Relaxed structures from a DFT study of these cases:
- an O vacancy with added 2 H near the interface of amorphous Al2O3 on amorphous SiO2
- an O vacancy near the interface of amorphous Al2O3 on amorphous SiO2

They can include metastable forms and reference structures, such as a clean host or a free molecule. Learned potentials proposed many of the starting structures, and made any amorphous part.

A periodic cell (Al52H2O147Si35, charge +4), relaxed in r2SCAN:
236
Lattice="11 0 0 0 11 0 0 0 24.3453" pbc="T T T"
Al 5.298 1.09 0.043
O 10.434 10.054 0.036
Al 2.387 2.857 0.121
Si 6.955 7.487 0.13
O 3.889 8.92 0.221
O 0.864 1.995 0.262
O 3.112 6.096 0.314
Si 8.78 5.307 0.374
O 3.994 2.178 0.494
Al 5.95 4.885 0.587
O 2.017 10.524 0.568
Al 10.45 2.964 0.794
Al 9.81 8.225 0.816
Al 0.359 0.373 0.881
O 7.97 8.441 1.036
O 5.94 6.643 1.14
O 9.665 1.457 1.235
O 7.601 4.514 1.28
Al 3.595 10.261 1.426
O 9.517 6.287 1.46
O 1.779 8.079 1.484
O 5.061 0.211 1.639
O 2.428 3.496 1.825
Al 2.516 6.508 1.85
Al 4.053 2.963 2.143
O 5.3 4.171 2.086
O 10.77 3.813 2.344
O 10.458 8.58 2.402
Al 8.466 1.275 2.47
Al 10.605 5.572 2.604
Al 7.363 9.14 2.631
O 0.498 10.928 2.604
Al 1.184 9.258 2.712
O 7.463 10.861 2.662
O 6.978 2.241 2.851
O 1.33 5.683 2.863
Al 5.451 6.893 2.878
Al 6.936 4.08 2.979
O 5.784 8.567 2.965
O 2.963 9.98 3.043
Al 5.883 0.847 3.12
O 3.729 6.585 3.198
Al 1.385 3.774 3.261
O 4.311 1.961 3.584
O 9.513 1.396 3.928
O 6.382 5.726 3.9
O 8.345 8.468 3.908
Al 0.229 0.909 3.991
O 1.446 2.135 4.108
O 8.271 3.964 4.137
O 10.014 6.308 4.073
Al 10.113 8.077 4.109
O 0.897 8.562 4.344
O 2.792 4.108 4.396
Al 3.826 10.404 4.504
Al 3.186 5.766 4.703
O 5.516 10.937 4.651
Al 3.104 2.369 4.945
Al 9.221 2.678 5.117
O 10.623 3.862 5.09
Al 9.173 5.175 5.097
O 3.6 8.884 5.41
O 0.246 10.882 5.472
O 2.956 0.558 5.559
Al 7.852 8.406 5.58
Al 6.282 5.963 5.715
Al 1.923 8.358 5.694
O 4.481 5.698 5.877
O 2.111 6.645 5.911
O 8.162 6.44 6.004
O 6.197 7.789 6.037
O 9.719 8.45 6.007
O 7.898 10.198 5.994
Al 6.424 0.178 6.194
Al 9.606 10.65 6.242
O 9.623 1.51 6.497
O 8.776 3.93 6.525
Al 1.619 0.079 6.578
O 6.771 1.812 6.553
Al 4.789 8.607 6.649
O 3.548 2.929 6.707
Al 10.627 4.045 6.874
O 10.698 5.842 6.905
O 6.24 4.629 6.999
Al 7.321 3.275 7.242
O 1.345 4.114 7.223
Al 9.448 6.994 7.214
O 1.778 9.416 7.226
Al 4.451 4.447 7.259
O 5.54 10.083 7.291
Al 1.58 5.838 7.405
O 1.311 1.301 7.838
Al 2.271 2.89 7.992
O 9.911 10.642 7.998
Al 10.416 1.392 8.151
O 4.081 8.385 8.289
O 10.299 3.154 8.422
O 3.246 5.44 8.35
O 8.749 8.127 8.436
O 1.068 7.247 8.469
Al 2.387 8.463 8.635
O 8.89 5.716 8.812
O 7.654 3.271 9.032
O 4.678 3.568 8.977
Al 5.665 9.387 8.983
Al 8.839 9.762 9.049
Al 9.22 4.09 9.422
O 7.204 10.366 9.352
Al 7.896 6.979 9.485
O 6.318 7.798 9.616
H 3.09 0.369 9.714
O 1.834 3.09 9.744
Al 6.169 3.567 9.899
O 10.644 1.09 10.033
Al 4.042 5.018 9.982
Al 0.517 7.162 10.133
O 4.892 10.493 10.131
Al 1.263 1.603 10.467
O 5.825 5.182 10.496
O 2.026 8.338 10.491
O 2.637 0.446 10.571
O 9.665 9.74 10.571
Al 6.622 0.407 10.724
O 1.669 5.88 10.662
O 10.175 4.148 10.944
O 4.11 6.74 10.909
O 6.063 2.23 11.09
Si 9.7 0.217 11.164
O 7.838 6.645 11.211
Al 5.952 6.907 11.216
O 8.238 0.844 11.255
Al 1.434 4.107 11.331
O 10.299 7.26 11.257
Si 2.635 7.055 11.393
O 3.343 4.118 11.597
Al 4.032 10.824 11.595
O 1.112 2.343 12.046
O 7.865 3.779 12.023
O 5.63 0.077 12.313
Si 9.083 6.941 12.253
Si 9.421 4.143 12.418
O 10.526 0.403 12.534
Si 6.653 2.875 12.552
O 6.017 7.976 12.626
O 0.97 4.778 12.874
O 2.346 7.096 12.949
O 5.487 3.834 13.134
O 9.358 5.592 13.097
Si 0.028 1.807 13.185
Si 3.87 3.794 13.153
O 8.613 8.093 13.245
O 3.146 10.719 13.179
O 9.897 2.927 13.343
H 2.561 10.003 13.472
O 7.06 1.745 13.624
O 3.498 2.245 13.62
Si 6.331 0.315 13.806
Si 1.826 5.739 13.815
Si 7.096 8.407 13.775
O 7.207 10.029 14.047
O 3.209 4.889 14.139
Si 3.599 0.87 14.466
O 0.667 1.466 14.575
O 5.102 0.483 14.835
O 0.95 6.333 14.975
O 6.781 7.7 15.164
O 2.666 0.469 15.666
Si 1.048 0.643 15.91
O 0.343 10.222 16.034
O 9.872 5.326 16.349
Si 0.047 6.441 16.317
O 10.373 7.908 16.419
Si 6.826 7.785 16.795
O 0.775 1.536 17.168
Si 10.716 9.268 17.221
O 7.139 9.36 17.163
O 7.822 6.634 17.323
O 5.394 7.264 17.308
O 1.107 6.271 17.494
O 8.158 1.142 17.573
Si 8.807 5.389 17.6
O 8.108 3.917 17.762
O 1.723 3.737 17.947
O 9.468 9.957 17.944
O 3.284 8.444 18.044
Si 7.966 10.532 17.996
Si 1.546 2.212 18.408
O 3.413 5.745 18.398
Si 4.236 7.16 18.397
O 0.748 8.998 18.407
Si 1.875 5.252 18.47
Si 8.006 2.487 18.552
O 3.03 1.65 18.712
O 9.682 5.86 18.87
Si 2.171 8.925 19.121
O 6.557 2.217 19.258
O 7.22 10.648 19.434
O 0.628 1.729 19.651
O 9.084 2.574 19.788
O 2.452 10.348 19.791
O 1.071 5.232 19.882
O 4.773 7.282 19.934
Si 3.236 0.725 20.036
Si 6.323 0.839 20.099
O 4.784 0.421 20.173
Si 10.568 5.758 20.214
O 2.261 7.81 20.296
O 10.718 7.122 21.015
Si 3.635 7.452 21.085
Si 0.861 1.52 21.25
Si 9.488 3.239 21.232
O 9.701 4.812 21.171
O 2.502 1.447 21.338
O 6.732 1.018 21.629
O 10.888 2.664 21.845
O 3.438 6.171 22.014
O 4.058 8.745 21.97
O 9.77 9.199 22.004
O 0.356 0.217 22.086
O 8.285 2.999 22.284
Si 10.791 7.96 22.357
Si 7.663 1.605 22.777
O 1.287 8.426 22.789
Si 10.07 10.54 22.798
O 8.854 0.538 22.974
O 2.47 4.009 23.226
Si 4.844 9.267 23.24
Si 3.504 5.237 23.326
O 4.951 10.84 23.284
O 6.219 8.424 23.433
O 5.034 4.717 23.531
O 10.191 7.341 23.724
O 7.752 6.225 23.814
O 6.835 1.809 24.149
O 9.785 4.221 24.17
Al 2.084 8.832 24.221

A periodic cell (Al52H2O147Si35, charge +4), relaxed in r2SCAN:
236
Lattice="11 0 0 0 11 0 0 0 24.3453" pbc="T T T"
Al 5.45 1.033 0.078
Al 2.581 2.912 0.086
O 2.993 6.357 0.139
Si 7.21 7.456 0.246
O 4.25 8.77 0.327
O 1.112 1.996 0.357
Si 8.986 5.176 0.413
O 4.125 2.127 0.507
Al 6.129 4.879 0.57
O 2.337 10.31 0.561
Al 0.841 0.262 0.695
Al 10.616 2.872 0.843
Al 10.005 7.737 1.084
O 9.597 1.57 1.243
O 7.754 4.374 1.187
O 8.238 8.324 1.209
O 6.17 6.639 1.265
Al 3.831 10.152 1.468
O 1.993 7.99 1.617
O 5.253 0.171 1.686
O 2.712 3.743 1.724
O 9.635 6.065 1.668
Al 2.572 6.355 1.889
O 5.522 4.085 2.006
Al 4.237 2.958 2.141
O 0.032 3.692 2.389
O 10.672 8.517 2.432
O 0.685 10.91 2.474
Al 8.577 1.28 2.558
Al 1.403 9.25 2.705
Al 7.803 9.095 2.798
O 7.601 10.815 2.783
Al 7.155 4.054 2.989
Al 10.287 5.15 3.049
Al 5.61 6.724 3.003
O 7.136 2.233 3.13
O 1.48 5.647 3.142
O 3.86 6.55 3.149
O 3.211 9.937 3.101
Al 5.974 0.829 3.211
Al 1.634 3.76 3.158
O 4.435 1.968 3.598
O 6.438 8.198 3.565
O 8.77 4.389 3.726
Al 0.357 0.876 3.882
O 9.658 1.404 3.985
O 1.584 2.108 3.986
O 6.286 5.398 3.989
O 8.806 8.517 4.112
Al 10.466 7.949 4.172
O 1.151 8.565 4.305
O 2.916 4.065 4.393
O 10.278 6.225 4.44
Al 2.92 5.827 4.598
Al 3.867 10.325 4.682
O 5.603 10.87 4.699
Al 3.151 2.365 4.951
Al 7.451 8.106 5.26
Al 9.386 2.374 5.431
Al 9.096 5.157 5.39
O 0.343 10.893 5.423
O 3.047 0.62 5.599
O 10.646 3.566 5.614
O 3.396 8.885 5.632
O 4.239 5.711 5.824
Al 6.086 5.836 5.754
O 7.87 6.407 5.775
O 8.164 3.526 6.047
Al 1.611 8.479 5.965
O 7.993 9.787 6.039
O 1.873 6.685 6.069
O 5.902 7.612 6.174
O 10.538 8.451 6.199
Al 6.568 10.835 6.223
Al 9.764 10.299 6.315
Al 1.641 0.26 6.575
O 9.478 1.112 6.671
O 3.321 3.005 6.771
Al 4.551 8.468 6.858
O 9.948 5.561 7.034
O 5.931 4.484 7.063
O 6.727 1.34 7.16
Al 6.971 3.099 7.202
Al 4.17 4.54 7.177
O 5.445 9.94 7.165
Al 10.71 4.022 7.281
Al 10.153 7.221 7.404
O 1.752 9.695 7.444
O 1.171 1.498 7.737
Al 1.836 6.006 7.674
O 1.301 4.347 7.925
O 10.128 10.341 8.114
Al 10.419 1.18 8.287
Al 2.285 2.852 8.319
O 3.42 5.742 8.365
O 9.924 2.95 8.457
O 0.627 7.067 8.478
O 8.95 7.792 8.563
O 3.994 8.739 8.614
O 7.412 10.19 8.754
Al 5.737 9.509 8.886
Al 7.002 0.922 8.984
Al 2.559 9.653 9.033
O 6.928 2.865 9.06
Al 8.943 9.486 9.064
O 4.016 3.531 9.161
O 8.058 5.065 9.2
Al 7.753 6.737 9.322
O 6.262 7.801 9.449
O 5.436 0.237 9.58
Al 8.742 3.511 9.65
O 2.793 0.229 9.855
O 8.515 1.313 10.005
Al 5.611 3.665 9.962
O 1.627 2.825 10.08
Al 3.48 5.065 10.111
O 10.97 0.739 10.181
Al 0.653 7.284 10.201
O 1.812 8.711 10.477
O 5.231 5.354 10.6
O 2.238 6.341 10.579
O 9.233 9.825 10.732
Al 4.338 0.728 10.844
Si 9.535 0.376 10.935
Al 1.561 1.205 10.884
O 9.816 3.833 11.068
O 7.685 6.905 11.122
Al 5.838 7.052 11.097
O 5.35 2.365 11.23
O 10.289 7.212 11.193
Si 2.747 7.691 11.448
O 4.306 7.971 11.409
Al 1.102 3.72 11.58
O 3.019 4.094 11.755
O 7.439 3.667 12.036
H 4.954 9.627 12.021
O 5.277 10.555 12.049
O 3.018 0.97 12.105
Si 8.989 7.038 12.118
O 0.705 2.147 12.393
O 9.532 0.773 12.485
Si 8.994 4.136 12.452
Si 6.157 2.855 12.61
O 0.745 5.092 12.559
O 8.98 5.653 12.947
O 2.049 7.473 12.867
O 6.128 7.473 13.081
O 8.626 8.229 13.158
O 6.606 1.485 13.335
Si 3.526 4.013 13.338
Si 10.388 1.823 13.383
O 5.163 3.877 13.374
Si 5.827 0.089 13.574
O 9.54 3.177 13.603
Si 1.508 6.069 13.599
H 5.38 7.204 13.637
Si 3.054 1.079 13.774
Si 7.272 8.364 14.015
O 2.97 2.67 14.059
O 2.918 5.326 14.062
O 6.745 9.903 14.088
O 4.457 0.444 14.314
O 1.9 0.173 14.385
O 0.479 6.517 14.717
O 10.673 1.262 14.836
O 7.279 7.717 15.438
Si 0.861 0.483 15.623
Si 10.88 6.505 16.233
O 0.324 10.163 16.297
O 9.695 5.413 16.397
O 10.202 7.933 16.576
O 1.624 1.406 16.657
Si 6.922 7.821 17.042
O 5.396 7.316 17.145
O 1.141 6.224 17.172
Si 10.661 9.223 17.44
O 7.128 9.394 17.445
O 1.685 3.733 17.607
O 8.172 1.14 17.67
Si 8.822 5.439 17.786
O 7.756 6.657 17.757
O 8.162 3.953 17.923
O 3.176 8.266 17.882
Si 1.797 2.201 18.05
O 3.458 5.651 18.145
Si 1.896 5.219 18.182
Si 4.227 7.081 18.226
O 9.475 9.962 18.214
Si 7.994 10.579 18.227
Si 8.003 2.494 18.628
O 0.691 8.789 18.579
O 3.257 1.923 18.692
O 9.834 5.924 18.945
Si 2.223 8.934 19.002
O 0.699 1.689 19.146
O 2.6 10.477 19.13
O 6.512 2.277 19.247
O 1.228 5.247 19.66
O 7.302 10.784 19.682
Si 3.311 0.748 19.812
O 4.794 7.226 19.753
O 9.06 2.47 19.874
O 4.81 0.397 20.188
Si 6.303 0.973 20.203
Si 10.777 5.71 20.242
O 2.462 8.128 20.375
Si 0.785 1.331 20.751
Si 3.801 7.499 21.012
O 2.379 1.183 21.085
O 9.892 4.704 21.133
O 10.985 0.015 21.225
Si 9.634 3.142 21.246
O 0.066 6.917 21.232
O 0.089 2.515 21.595
O 6.568 1.421 21.711
O 3.49 6.179 21.868
O 4.449 8.588 22.018
O 9.882 8.932 22.174
O 8.589 2.887 22.452
Si 0.043 7.847 22.528
Si 10.094 10.491 22.491
O 8.68 0.255 22.629
Si 7.748 1.553 22.798
O 1.523 8.383 22.896
O 2.634 4.064 23.2
Si 3.561 5.366 23.25
Si 5.135 9.186 23.312
O 5.138 10.759 23.333
O 6.561 8.442 23.547
O 5.099 4.976 23.591
O 8.009 6.212 23.904
O 10.541 7.174 23.927
O 10.789 10.534 23.941
O 6.999 1.73 24.226
O 10.084 4.2 24.209
Al 2.474 8.364 24.301

A periodic cell (Al52H2O147Si35, charge +3, net moment 1 μB), relaxed in r2SCAN:
236
Lattice="11 0 0 0 11 0 0 0 24.3453" pbc="T T T"
Al 5.443 1.039 0.065
Al 2.515 2.888 0.105
O 2.94 6.36 0.213
O 1.033 1.972 0.314
Si 7.15 7.456 0.279
O 4.207 8.819 0.305
O 4.097 2.127 0.466
Si 8.903 5.168 0.456
O 2.294 10.342 0.541
Al 6.02 4.893 0.591
Al 0.76 0.24 0.683
Al 10.533 2.829 0.84
Al 9.956 7.709 1.138
O 9.55 1.482 1.211
O 7.647 4.371 1.175
O 8.187 8.319 1.239
O 6.09 6.644 1.292
Al 3.763 10.177 1.487
O 5.192 0.199 1.684
O 9.556 6.049 1.698
O 1.994 8.039 1.662
O 2.64 3.626 1.772
O 5.431 4.075 2.01
Al 2.46 6.371 1.951
Al 4.189 2.902 2.137
O 10.926 3.569 2.417
Al 8.526 1.246 2.544
O 10.645 8.467 2.487
O 0.626 10.88 2.466
Al 7.749 9.064 2.842
Al 1.344 9.236 2.773
O 7.542 10.786 2.795
Al 7.092 4.049 2.992
Al 10.304 5.13 3.043
O 1.259 5.572 2.973
Al 5.514 6.709 3.046
O 7.086 2.218 3.097
O 3.159 9.964 3.127
Al 5.928 0.82 3.223
Al 1.539 3.71 3.176
O 3.742 6.504 3.253
O 4.39 1.986 3.637
O 6.371 8.175 3.588
O 8.705 4.409 3.683
Al 0.305 0.844 3.882
O 9.604 1.363 3.969
O 1.548 2.057 4.014
O 6.19 5.368 3.995
O 8.764 8.45 4.128
Al 10.432 7.892 4.246
O 1.123 8.518 4.359
O 2.734 4.08 4.487
O 10.257 6.171 4.476
Al 3.824 10.313 4.721
O 5.557 10.862 4.697
Al 2.958 5.794 4.799
Al 3.108 2.362 4.998
Al 7.411 8.057 5.293
Al 9.35 2.324 5.419
Al 9.037 5.12 5.363
O 0.268 10.829 5.402
O 10.581 3.564 5.512
O 2.985 0.604 5.627
O 3.379 8.855 5.648
O 7.814 6.358 5.74
Al 6.059 5.785 5.782
O 8.138 3.47 6.003
O 4.245 5.608 5.967
Al 1.587 8.448 6.028
O 7.965 9.75 6.013
O 1.876 6.669 6.15
O 5.863 7.573 6.206
Al 6.553 10.805 6.204
O 10.533 8.353 6.28
Al 9.72 10.249 6.345
Al 1.558 0.2 6.569
O 9.408 1.077 6.674
O 3.411 2.943 6.881
Al 4.529 8.465 6.899
O 6.018 4.445 7.029
O 6.715 1.293 7.137
O 9.833 5.515 7.086
Al 6.967 3.022 7.177
Al 10.72 4.029 7.162
O 5.439 9.932 7.154
Al 4.286 4.477 7.433
O 1.737 9.676 7.463
O 1.018 1.476 7.634
Al 10.196 7.144 7.561
O 1.33 4.297 7.699
Al 1.835 5.976 7.77
Al 2.137 2.765 8.148
O 10.127 10.294 8.105
Al 10.281 1.162 8.325
O 9.953 3.02 8.385
O 3.397 5.755 8.443
O 8.901 7.729 8.607
O 3.991 8.777 8.616
O 0.593 6.857 8.692
O 7.463 10.129 8.716
Al 7.129 0.889 8.943
Al 5.738 9.56 8.891
O 7.16 2.813 9.04
Al 8.989 9.433 9.111
Al 2.584 9.729 9.073
O 4.571 3.867 9.193
O 7.611 5.109 9.39
Al 7.624 6.862 9.43
Al 8.753 3.675 9.468
O 6.19 7.904 9.536
O 5.57 0.269 9.57
O 2.954 0.406 9.671
O 8.797 1.142 9.76
O 1.839 2.815 9.907
Al 6.11 4.084 10.039
O 0.146 0.664 10.155
Al 3.704 5.21 10.177
Al 0.644 6.376 10.524
O 1.992 9.097 10.614
O 2.51 6.579 10.663
Al 4.446 0.865 10.758
Al 1.706 1.241 10.763
O 9.304 9.78 10.778
Si 9.716 0.307 10.89
O 9.639 4.032 10.924
O 5.324 5.617 10.87
O 5.383 2.421 11.202
O 7.703 7.157 11.192
O 10.322 7.255 11.237
Al 1.265 3.885 11.303
Al 5.832 7.293 11.28
Si 2.771 7.996 11.48
O 4.364 8.281 11.599
O 3.083 4.141 11.692
O 7.309 3.797 11.94
O 3.053 0.993 12.019
H 4.927 9.734 11.974
O 5.345 10.656 12.024
O 0.734 2.388 12.187
Si 9.029 7.173 12.166
Si 8.879 4.26 12.338
O 0.828 5.355 12.3
O 9.658 0.852 12.395
Si 6.102 2.885 12.587
O 8.911 5.738 12.929
O 2.085 7.648 12.922
Si 10.469 2.01 13.206
O 6.181 7.551 13.21
O 6.65 1.567 13.349
Si 3.51 4.03 13.293
O 8.69 8.309 13.285
O 9.48 3.264 13.423
O 5.132 3.875 13.42
Si 5.856 0.164 13.54
Si 1.558 6.212 13.52
Si 3.059 1.095 13.681
H 5.409 7.325 13.752
O 2.912 2.684 13.979
O 2.883 5.347 13.993
Si 7.318 8.466 14.109
O 6.768 9.998 14.136
O 1.891 0.167 14.256
O 4.464 0.513 14.267
O 10.834 1.56 14.688
O 0.494 6.465 14.674
Si 0.854 0.57 15.466
O 7.306 7.827 15.542
O 0.064 10.349 16.103
Si 10.95 6.495 16.211
O 9.71 5.474 16.413
O 1.741 1.308 16.566
O 10.385 7.963 16.57
Si 6.92 7.82 17.136
O 1.176 6.1 17.157
O 5.439 7.181 17.232
Si 10.684 9.354 17.332
O 7.037 9.389 17.592
O 8.184 1.128 17.673
O 1.542 3.593 17.665
Si 8.875 5.46 17.818
O 7.836 6.703 17.834
O 3.105 7.976 17.794
O 8.224 3.963 17.914
Si 1.773 2.046 18
O 3.481 5.423 18.123
Si 1.887 5.079 18.183
Si 4.211 6.876 18.232
O 9.44 9.906 18.178
Si 7.982 10.579 18.268
O 0.842 9.168 18.417
Si 8.051 2.503 18.61
O 3.208 1.886 18.732
Si 2.355 8.924 18.854
O 3.15 10.313 18.852
O 0.673 1.33 18.98
O 9.879 5.868 19.012
O 6.555 2.338 19.229
Si 3.397 0.626 19.741
O 1.272 5.196 19.681
O 7.335 10.854 19.736
O 4.676 7.101 19.782
O 9.109 2.438 19.854
Si 6.366 1.078 20.243
O 4.859 0.572 20.335
Si 10.824 5.616 20.303
O 2.42 8.216 20.31
Si 0.743 1.091 20.608
O 2.288 0.71 20.936
Si 3.698 7.516 21.02
O 10.707 0.015 21.2
Si 9.798 3.005 21.219
O 9.949 4.589 21.193
O 0.328 2.474 21.323
O 0.129 6.797 21.32
O 6.705 1.594 21.713
O 3.341 6.241 21.931
O 4.427 8.604 21.98
O 9.875 8.81 22.16
O 8.97 2.529 22.526
Si 9.964 10.374 22.505
Si 0.066 7.786 22.573
O 8.476 10.969 22.739
Si 7.82 1.439 22.858
O 1.536 8.376 22.895
O 2.561 4.082 23.253
Si 3.472 5.397 23.295
Si 5.105 9.2 23.287
O 5.185 10.775 23.29
O 5.027 5.019 23.583
O 6.505 8.417 23.556
O 7.979 6.236 23.933
O 10.744 10.482 23.904
O 10.587 7.179 24.006
O 7.013 1.718 24.24
O 9.995 4.191 24.249
Al 2.436 8.401 24.335

A periodic cell (Al52H2O147Si35, charge +4), relaxed in r2SCAN:
236
Lattice="11 0 0 0 11 0 0 0 24.3453" pbc="T T T"
Al 5.421 1.037 0.065
Al 2.518 2.9 0.101
O 2.948 6.346 0.19
O 1.049 1.974 0.336
Si 7.153 7.445 0.254
O 4.212 8.79 0.312
Si 8.926 5.164 0.44
O 4.084 2.127 0.483
Al 6.052 4.874 0.571
O 2.288 10.306 0.554
Al 0.777 0.237 0.67
Al 10.544 2.833 0.838
Al 9.954 7.707 1.1
O 9.539 1.506 1.204
O 7.677 4.362 1.178
O 8.188 8.311 1.214
O 6.102 6.631 1.275
Al 3.772 10.159 1.472
O 5.188 0.193 1.685
O 9.569 6.048 1.692
O 1.993 7.999 1.654
O 2.655 3.681 1.764
Al 2.477 6.336 1.933
O 5.454 4.076 2.006
Al 4.193 2.921 2.134
O 10.943 3.591 2.412
O 10.639 8.48 2.442
Al 8.522 1.251 2.53
O 0.622 10.882 2.452
Al 1.352 9.239 2.722
Al 7.742 9.073 2.799
O 7.535 10.793 2.78
Al 7.103 4.046 2.98
Al 10.312 5.14 3.043
O 1.295 5.582 3.037
Al 5.528 6.7 3.016
O 7.09 2.22 3.115
O 3.156 9.961 3.114
Al 5.927 0.821 3.213
Al 1.55 3.712 3.174
O 3.764 6.49 3.229
O 4.389 1.989 3.632
O 6.371 8.178 3.564
O 8.718 4.4 3.695
Al 0.311 0.848 3.86
O 9.609 1.365 3.954
O 1.561 2.051 3.984
O 6.208 5.376 3.996
O 8.754 8.489 4.103
Al 10.419 7.923 4.184
O 1.107 8.547 4.32
O 2.753 4.065 4.489
O 10.232 6.203 4.463
Al 2.946 5.791 4.746
Al 3.808 10.335 4.7
O 5.545 10.867 4.696
Al 3.101 2.358 4.979
Al 9.004 5.162 5.341
Al 7.386 8.09 5.251
Al 9.364 2.353 5.383
O 0.28 10.862 5.405
O 10.644 3.539 5.515
O 2.989 0.624 5.642
O 3.354 8.886 5.644
Al 6.037 5.806 5.769
O 7.801 6.403 5.751
O 8.176 3.508 6.022
O 4.22 5.62 5.962
Al 1.57 8.471 5.981
O 7.941 9.767 6.01
O 1.862 6.681 6.093
O 5.839 7.598 6.182
O 10.505 8.406 6.215
Al 6.528 10.823 6.204
Al 9.707 10.278 6.295
Al 1.555 0.232 6.58
O 9.393 1.099 6.645
O 3.336 2.981 6.927
Al 4.513 8.486 6.877
O 6.009 4.449 7.016
O 6.698 1.316 7.138
O 9.824 5.532 7.057
Al 6.988 3.043 7.173
Al 10.684 4.036 7.153
O 5.407 9.956 7.166
Al 4.277 4.474 7.42
Al 10.132 7.183 7.433
O 1.722 9.688 7.465
O 1.018 1.484 7.692
Al 1.846 5.993 7.699
O 1.242 4.356 7.826
O 10.111 10.306 8.067
Al 2.077 2.822 8.202
Al 10.248 1.17 8.293
O 9.929 3.019 8.375
O 3.373 5.736 8.448
O 0.607 7.013 8.523
O 8.912 7.739 8.585
O 3.977 8.753 8.624
O 7.428 10.152 8.705
Al 7.102 0.909 8.94
Al 5.719 9.568 8.893
O 7.17 2.816 9.048
Al 2.569 9.699 9.049
Al 8.952 9.458 9.051
O 4.58 3.85 9.198
O 7.627 5.106 9.389
Al 7.644 6.859 9.419
Al 8.769 3.675 9.493
O 5.539 0.281 9.582
O 6.215 7.922 9.557
O 8.802 1.118 9.745
O 2.911 0.283 9.811
O 1.809 2.867 10.008
Al 6.127 4.072 10.041
O 0.161 0.622 10.183
Al 3.713 5.152 10.172
Al 0.739 7.289 10.246
O 1.829 8.77 10.502
O 2.382 6.426 10.651
O 9.332 9.737 10.72
Al 4.471 0.863 10.825
Al 1.69 1.223 10.833
Si 9.714 0.275 10.873
O 9.729 4.016 10.91
O 5.324 5.615 10.864
O 5.435 2.429 11.226
O 7.747 7.119 11.184
O 10.378 7.246 11.255
Al 5.866 7.28 11.276
Si 2.792 7.803 11.514
O 4.324 8.22 11.54
Al 1.37 3.766 11.565
O 3.166 4.119 11.76
O 7.391 3.792 11.925
H 4.966 9.769 12.049
O 3.103 1.028 12.074
O 5.396 10.661 12.062
Si 9.065 7.149 12.168
O 0.764 2.232 12.268
Si 8.978 4.239 12.33
O 9.614 0.795 12.384
O 0.841 5.109 12.507
Si 6.186 2.897 12.599
O 8.988 5.718 12.924
O 2.061 7.536 12.916
Si 10.442 1.901 13.248
O 6.187 7.611 13.17
O 8.723 8.294 13.271
O 6.721 1.575 13.359
O 9.524 3.212 13.418
Si 3.618 4.053 13.37
O 5.237 3.892 13.452
Si 5.924 0.184 13.588
Si 1.558 6.092 13.587
Si 3.117 1.119 13.744
H 5.454 7.331 13.741
O 2.989 2.712 14.036
O 2.982 5.371 14.051
Si 7.358 8.471 14.107
O 6.845 10.014 14.151
O 1.947 0.19 14.302
O 4.531 0.53 14.305
O 10.774 1.416 14.717
O 0.515 6.45 14.723
Si 0.88 0.527 15.515
O 7.297 7.792 15.513
O 0.186 10.254 16.146
Si 10.922 6.479 16.243
O 9.702 5.43 16.414
O 1.709 1.349 16.587
O 10.301 7.937 16.557
Si 6.916 7.81 17.118
O 1.152 6.146 17.206
O 5.427 7.19 17.2
Si 10.67 9.293 17.354
O 7.047 9.382 17.552
O 8.155 1.13 17.667
O 1.554 3.633 17.651
Si 8.849 5.435 17.812
O 7.82 6.686 17.813
O 3.126 8.035 17.808
O 8.174 3.952 17.911
Si 1.766 2.091 18.023
O 3.468 5.466 18.137
Si 1.88 5.109 18.206
Si 4.214 6.911 18.227
O 9.44 9.931 18.153
Si 7.973 10.577 18.252
O 0.767 9.006 18.474
Si 8.012 2.495 18.617
O 3.207 1.914 18.737
Si 2.305 8.909 18.882
O 2.957 10.367 18.871
O 0.664 1.408 19.019
O 9.862 5.851 18.994
O 6.521 2.309 19.24
O 1.255 5.185 19.7
O 7.327 10.829 19.724
Si 3.352 0.65 19.751
O 4.71 7.122 19.77
O 9.077 2.451 19.856
Si 6.331 1.031 20.231
O 4.835 0.482 20.273
Si 10.8 5.627 20.294
O 2.435 8.193 20.326
Si 0.73 1.141 20.645
O 2.289 0.814 20.98
Si 3.727 7.505 21.011
O 10.738 0.001 21.193
Si 9.734 3.04 21.228
O 9.916 4.62 21.195
O 0.1 6.835 21.278
O 0.248 2.481 21.397
O 6.631 1.528 21.718
O 3.376 6.221 21.911
O 4.428 8.594 21.986
O 9.853 8.826 22.181
O 8.845 2.619 22.511
Si 9.969 10.393 22.499
Si 0.047 7.789 22.556
O 8.496 0.022 22.726
Si 7.774 1.458 22.845
O 1.517 8.363 22.903
O 2.569 4.072 23.233
Si 3.49 5.377 23.273
Si 5.101 9.19 23.29
O 5.147 10.764 23.308
O 6.511 8.418 23.544
O 5.039 4.991 23.58
O 7.974 6.213 23.92
O 10.744 10.499 23.902
O 10.563 7.142 23.973
O 6.983 1.724 24.241
O 10.024 4.191 24.238
Al 2.445 8.348 24.324
